the gas-phase ion-pair formation e⁻ + AlMe2(NC4H8) → AlMe2⁻ + NC4H8⁺ (rearranged) + e⁻, ligand: pyrrolidino
functional: ωB97M-V//ωB97X-D3(BJ)
remark: not checked against measurements
thermochemical threshold energy at 0 K: 8.37 eV

gas-phase dissociative ionization e⁻ + NbF5(NHMe2) → NbF4(NHMe2) + F⁺ + 2 e⁻
functional: B2GP-PLYP-D3(BJ)//ωB97X-D3(BJ)
remark: not checked against measurements
thermochemical threshold energy at 0 K: 22.83 eV

the gas-phase ion-pair formation e⁻ + SnMe3(NiPr2) → SnMe2(NiPr2)⁺ + CH3⁻ + e⁻
functional: B2GP-PLYP-D3(BJ)//ωB97X-D3(BJ)
remark: not checked against measurements
thermochemical threshold energy at 0 K: 8.53 eV

gas-phase ion-pair formation e⁻ + HfF(NMe2)3 → HfF(NMe2)2⁻ + NMe2⁺ (rearranged) + e⁻
functional: B2GP-PLYP-D3(BJ)//ωB97X-D3(BJ)
remark: not checked against measurements
thermochemical threshold energy at 0 K: 9.50 eV

gas-phase dissociative electron attachment e⁻ + Pt(vtms)(CO)2 → Pt(CO)2⁻ + SiMe3(vinyl), vtms: vinyltrimethylsilane
functional: r²SCAN-D4//ωB97X-D3(BJ)
remark: not checked against measurements
thermochemical threshold energy at 0 K: 0.24 eV

the gas-phase dissociative electron attachment e⁻ + SeH(NEt2) → Se(NEt2)⁻ + H
functional: PBE0-D3(BJ)//ωB97X-D3(BJ)
remark: not checked against measurements
thermochemical threshold energy at 0 K: 1.21 eV

gas-phase dissociative ionization e⁻ + TaCl3(OMe) → TaCl3 + OCH3⁺ (rearranged) + 2 e⁻
functional: CCSD(T)//ωB97X-D3(BJ)
remark: not checked against measurements; a ground state's spin is unsure
thermochemical threshold energy at 0 K: 11.66 eV

gas-phase dissociative ionization e⁻ + Co(CO)2(NO)(NCMe) → Co(CO)2(NCMe)⁺ (rearranged) + NO + 2 e⁻, NCMe: acetonitrile
functional: PBE0-D3(BJ)//ωB97X-D3(BJ)
remark: not checked against measurements
thermochemical threshold energy at 0 K: 7.60 eV

dissociative electron ionisation of an isolated SnCl4(PH3) molecule into SnCl4⁺, neutral PH3 and 2 outgoing electrons
functional: CCSD(T)//ωB97X-D3(BJ)
remark: not checked against measurements
thermochemical threshold energy at 0 K: 11.40 eV

gas-phase dissociative ionization e⁻ + InMe2(iPr-amd) → InMe2 + iPr-amd⁺ (rearranged) + 2 e⁻, iPr-amd: N,N'-diisopropylacetamidinato
functional: ωB97M-V//ωB97X-D3(BJ)
remark: not checked against measurements
thermochemical threshold energy at 0 K: 9.28 eV

gas-phase dissociative electron attachment e⁻ + YH(NEtMe)2 → Y(NEtMe)2 + H⁻
functional: r²SCAN-D4//ωB97X-D3(BJ)
remark: not checked against measurements
thermochemical threshold energy at 0 K: 2.29 eV

the gas-phase dissociative ionization e⁻ + Pt(CO)3(PH3) → Pt(CO)2(PH3)⁺ + CO + 2 e⁻
functional: CCSD(T)//ωB97X-D3(BJ)
remark: not checked against measurements
thermochemical threshold energy at 0 K: 8.33 eV

the gas-phase dissociative ionization e⁻ + SiF2(SMe) → SiF2 + SMe⁺ (rearranged) + 2 e⁻
functional: ωB97M-V//ωB97X-D3(BJ)
remark: not checked against measurements
thermochemical threshold energy at 0 K: 9.31 eV

the gas-phase dissociative ionization e⁻ + Pt(C2Me2)(CO)2 → Pt(C2Me2)(CO) + CO⁺ + 2 e⁻, C2Me2: 2-butyne
functional: B2GP-PLYP-D3(BJ)//ωB97X-D3(BJ)
remark: not checked against measurements
thermochemical threshold energy at 0 K: 15.39 eV

gas-phase dissociative ionization e⁻ + CoCp(C2Me2)(CO) → CoCp(C2Me2)⁺ + CO + 2 e⁻, C2Me2: 2-butyne
functional: PBE0-D3(BJ)//ωB97X-D3(BJ)
remark: not checked against measurements; the double hybrid and the other functionals disagree
thermochemical threshold energy at 0 K: 7.32 eV

formation of a rearranged TaF3(NiPr2)⁺ ion via e⁻ + TaF4(NiPr2) → TaF3(NiPr2)⁺ + F + 2e⁻ in the gas phase
functional: PBE0-D3(BJ)//ωB97X-D3(BJ)
remark: not checked against measurements
thermochemical threshold energy at 0 K: 11.92 eV

gas-phase ion-pair formation e⁻ + MgCp(tBu) → MgCp⁻ + tBu⁺ + e⁻
functional: ωB97M-V//ωB97X-D3(BJ)
remark: not checked against measurements
thermochemical threshold energy at 0 K: 7.76 eV

gas-phase dissociative ionization e⁻ + ScCp2(SH) → ScCp2 + SH⁺ + 2 e⁻
functional: PBE0-D3(BJ)//ωB97X-D3(BJ)
remark: not checked against measurements
thermochemical threshold energy at 0 K: 14.14 eV

the gas-phase dissociative electron attachment e⁻ + SbCl2(NEtMe) → SbCl(NEtMe)⁻ + Cl
functional: r²SCAN-D4//ωB97X-D3(BJ)
remark: not checked against measurements
thermochemical threshold energy at 0 K: 2.08 eV

gas-phase ion-pair formation e⁻ + SeCl(OSiMe3) → SeCl⁻ + OSiMe3⁺ (rearranged) + e⁻
functional: PBE0-D3(BJ)//ωB97X-D3(BJ)
remark: not checked against measurements
thermochemical threshold energy at 0 K: 6.46 eV

gas-phase ion-pair formation e⁻ + YCl2(NHtBu) → YCl2⁻ + NHtBu⁺ (rearranged) + e⁻
functional: ωB97M-V//ωB97X-D3(BJ)
remark: not checked against measurements
thermochemical threshold energy at 0 K: 7.47 eV

gas-phase negative ion formation via e⁻ + TiF4(NH3) → TiF3(NH3) + F⁻
functional: CCSD(T)//ωB97X-D3(BJ)
remark: not checked against measurements
thermochemical threshold energy at 0 K: 2.17 eV

gas-phase dissociative electron attachment e⁻ + Pt(OH)(dmap) → Pt(dmap) + OH⁻, dmap: 1-dimethylamino-2-propoxo
functional: ωB97M-V//ωB97X-D3(BJ)
remark: not checked against measurements
thermochemical threshold energy at 0 K: 2.24 eV

gas-phase ion-pair formation e⁻ + TiCl3(hmds) → TiCl2(hmds)⁺ (rearranged) + Cl⁻ + e⁻, hmds: bis(trimethylsilyl)amido
functional: B2GP-PLYP-D3(BJ)//ωB97X-D3(BJ)
remark: not checked against measurements
thermochemical threshold energy at 0 K: 6.97 eV